TmAu2 in I4/mmm
functional: r2SCAN
(ρλ)_max (worst transport axis): 16.5 ×10⁻¹⁶ Ω m²

La2In3Ga in Fmmm
functional: r2SCAN
(ρλ)_max (worst transport axis): 31.0 ×10⁻¹⁶ Ω m²

hexagonal In₃IrY₃Ge₂ in P-62m
functional: r2SCAN
(ρλ)_max (worst transport axis): 42.0 ×10⁻¹⁶ Ω m²

tetragonal Sn₂Ru₂LaB in P4/mmm
functional: r2SCAN
(ρλ)_max (worst transport axis): 24.4 ×10⁻¹⁶ Ω m²

VNiIr6 in Fmmm
functional: r2SCAN
(ρλ)_max (worst transport axis): 8.78 ×10⁻¹⁶ Ω m²

tetragonal Al₄ZnIr₃Ca₂ in P-4m2
functional: r2SCAN
(ρλ)_max (worst transport axis): 24.4 ×10⁻¹⁶ Ω m²

orthorhombic Al₆Ni₅Co in Cmmm
functional: r2SCAN
(ρλ)_max (worst transport axis): 15.7 ×10⁻¹⁶ Ω m²

rhombohedral AlAg₂PdSc₄ in R-3m
functional: r2SCAN
(ρλ)_max (worst transport axis): 16.4 ×10⁻¹⁶ Ω m²

orthorhombic Al₃Cu₂Ca in Cmcm
functional: r2SCAN
(ρλ)_max (worst transport axis): 52.2 ×10⁻¹⁶ Ω m²

tetragonal AlGa₃Au₄La₂ in P-4m2
functional: r2SCAN
(ρλ)_max (worst transport axis): 19.1 ×10⁻¹⁶ Ω m²

orthorhombic PtRh₄Cr in Pmmm
functional: r2SCAN
(ρλ)_max (worst transport axis): 9.97 ×10⁻¹⁶ Ω m²

tetragonal Ni₂LuGe₂ in I4/mmm
functional: r2SCAN
(ρλ)_max (worst transport axis): 12.2 ×10⁻¹⁶ Ω m²

orthorhombic SnPt₄Sc₂Si in Amm2
functional: r2SCAN
(ρλ)_max (worst transport axis): 77.1 ×10⁻¹⁶ Ω m²

trigonal Sn₈InBa₃ in P3m1
functional: r2SCAN
(ρλ)_max (worst transport axis): 55.3 ×10⁻¹⁶ Ω m²

Ce4PaS10 in I4/m
functional: r2SCAN
(ρλ)_max (worst transport axis): 168 ×10⁻¹⁶ Ω m²
transport spin polarisation: 100 %

tetragonal Pd₂ScLa in P4/mmm
functional: r2SCAN
(ρλ)_max (worst transport axis): 11.2 ×10⁻¹⁶ Ω m²

hexagonal Al₃Ca in P6₃/mmc
functional: r2SCAN
(ρλ)_max (worst transport axis): 16.9 ×10⁻¹⁶ Ω m²

La2MnNiGe4 in Amm2
functional: r2SCAN
(ρλ)_max (worst transport axis): 44.4 ×10⁻¹⁶ Ω m²

trigonal GaZnAg₂Mg in P3m1
functional: r2SCAN
(ρλ)_max (worst transport axis): 13.2 ×10⁻¹⁶ Ω m²

tetragonal Rh₃NiLa₂Ge₄ in P-4m2
functional: r2SCAN
(ρλ)_max (worst transport axis): 50.0 ×10⁻¹⁶ Ω m²

tetragonal Al₄V₂Hf in I4/mmm
functional: r2SCAN
(ρλ)_max (worst transport axis): 88.4 ×10⁻¹⁶ Ω m²

monoclinic Zr₂B in C2/m
functional: r2SCAN
(ρλ)_max (worst transport axis): 48.0 ×10⁻¹⁶ Ω m²

AlB2-type ScB₂
functional: r2SCAN
(ρλ)_max (worst transport axis): 12.1 ×10⁻¹⁶ Ω m²

Pd6Au5S in Immm
functional: r2SCAN
(ρλ)_max (worst transport axis): 26.3 ×10⁻¹⁶ Ω m²

tetragonal ZnCu₂Pd₅Y₂ in P4/mbm
functional: r2SCAN
(ρλ)_max (worst transport axis): 29.7 ×10⁻¹⁶ Ω m²

orthorhombic Pd₂CaSi in Pnma
functional: r2SCAN
(ρλ)_max (worst transport axis): 23.6 ×10⁻¹⁶ Ω m²

Sr2FeRhO6 in R-3
functional: r²SCAN+U
(ρλ)_max (worst transport axis): 30.2 ×10⁻¹⁶ Ω m²
transport spin polarisation: -100 %

orthorhombic Pt₂Nb in Immm
functional: r2SCAN
(ρλ)_max (worst transport axis): 23.8 ×10⁻¹⁶ Ω m²

orthorhombic RhNiCa₂N₂ in Pmmm
functional: r2SCAN
(ρλ)_max (worst transport axis): 152 ×10⁻¹⁶ Ω m²

orthorhombic ordered Zr₀.₅Ti₁.₅Co in Cmcm
functional: r2SCAN
(ρλ)_max (worst transport axis): 21.5 ×10⁻¹⁶ Ω m²
transport spin polarisation: 12 %

hexagonal Sn₆Au₃Ba₂ in P-62m
functional: r2SCAN
(ρλ)_max (worst transport axis): 40.8 ×10⁻¹⁶ Ω m²

tetragonal InSr₂Si₂ in P4/mbm
functional: r2SCAN
(ρλ)_max (worst transport axis): 30.3 ×10⁻¹⁶ Ω m²